According to HSE06, H interstitial in amorphous In-Ga-O (In:Ga = 2:1) (180-atom sample no. 2) (remark: a learned potential made the glass; the activation energy is too high, to judge by measurements) has a percolation barrier for migration, referenced to the deepest site, charge +1 of 1.22 eV.

According to HISS, H interstitial in amorphous In-Zn-O (In:Zn = 1:1) (162-atom sample no. 5) (remark: a learned potential made the glass; the activation energy is too high, to judge by measurements) has a percolation barrier for migration, referenced to the deepest site, charge +1 of 1.33 eV.

According to HISS, hydrogen interstitial defect in amorphous In-Ga-Zn oxide of metal composition In:Ga:Zn = 1:1:2 (162-atom sample no. 7) (remark: a learned potential made the glass; the activation energy is too high, to judge by measurements; corrected for the glass's own relaxation) has a percolation barrier for migration, referenced to the deepest site, charge +1 of 1.30 eV.

According to r2SCAN, O-vacancy defect in a-In-Ga-Zn-O of metal composition In:Ga:Zn = 4:1:1 (atomic) (174-atom sample no. 3) (remark: a learned potential made the glass; not checked against measurements) has a percolation barrier for migration, referenced to the deepest site, charge +2 of 1.17 eV.

According to HISS, H interstitial in amorphous In-Zn-O (In:Zn = 2:1) (168-atom sample no. 8) (remark: a learned potential made the glass; the activation energy is too high, to judge by measurements; the highest saddle's energy is only estimated; corrected for the glass's own relaxation) has a percolation barrier for migration, referenced to the deepest site, charge +1 of 1.45 eV.

At the DD-PBE0 level, interstitial H in amorphous InGaZnO4 of low density (5.53 g/cm³) (168-atom sample no. 7) (remark: a learned potential made the glass; the activation energy is too high, to judge by measurements) shows a percolation barrier for migration, referenced to the deepest site, charge +1 of 1.30 eV.

According to DD-PBE0, O-vacancy defect in a-In-Ga-Zn-O of metal composition In:Ga:Zn = 3:1:2 (atomic) (168-atom sample no. 7) (remark: a learned potential made the glass; not checked against measurements) has a percolation barrier for migration, referenced to the deepest site, charge +2 of 1.71 eV.

At the HSE06 (relaxed in HSE06) level, H interstitial in amorphous In-Ga-O (In:Ga = 3:1) (180-atom sample no. 1) (remark: a learned potential made the glass; the activation energy is too high, to judge by measurements) shows a percolation barrier for migration, referenced to the deepest site, charge +1 of 1.33 eV.

According to r2SCAN, hydrogen interstitial defect in amorphous In-Ga-Zn oxide of metal composition In:Ga:Zn = 10:1:1 (177-atom sample no. 7) (remark: a learned potential made the glass; the activation energy is too high, to judge by measurements) has a percolation barrier for migration, referenced to the deepest site, charge +1 of 1.31 eV.

At the HSE06 level, O-vacancy defect in a-In-Ga-Zn-O of metal composition In:Ga:Zn = 3:1:1 (atomic) (168-atom sample no. 2) (remark: a learned potential made the glass; not checked against measurements) shows a percolation barrier for migration, referenced to the deepest site, charge +2 of 1.73 eV.

At the r2SCAN level, H interstitial in amorphous In2O3 (180-atom sample no. 6) (remark: a learned potential made the glass; the activation energy is too high, to judge by measurements) shows a percolation barrier for migration, referenced to the deepest site, charge +1 of 1.46 eV.

According to HISS, H interstitial in amorphous Ga-Zn-O (Ga:Zn = 5:1) (174-atom sample no. 2) (remark: a learned potential made the glass; the activation energy is too high, to judge by measurements) has a percolation barrier for migration, referenced to the deepest site, charge +1 of 1.09 eV.

According to HISS, O-vacancy defect in a-In-Ga-Zn-O of metal composition In:Ga:Zn = 1:2:1 (atomic) (mean over samples) (remark: a learned potential made the glass; not checked against measurements) has a percolation barrier for migration, referenced to the deepest site, charge +2 of 1.69 eV.

According to HSE06, interstitial H in amorphous In-Ga oxide (In:Ga = 1:2) (mean over samples) (remark: a learned potential made the glass; the activation energy is too high, to judge by measurements) has a percolation barrier for migration, referenced to the deepest site, charge +1 of 1.41 eV.

According to HSE06, H interstitial in amorphous Ga-Zn-O (Ga:Zn = 2:1) (168-atom sample no. 2) (remark: a learned potential made the glass; the activation energy is too high, to judge by measurements) has a percolation barrier for migration, referenced to the deepest site, charge +1 of 1.20 eV.

At the HSE06 (relaxed in HSE06) level, interstitial H in amorphous Ga-Zn oxide (Ga:Zn = 1:1) (162-atom sample no. 4) (remark: a learned potential made the glass; the activation energy is too high, to judge by measurements) shows a percolation barrier for migration, referenced to the deepest site, charge +1 of 1.32 eV.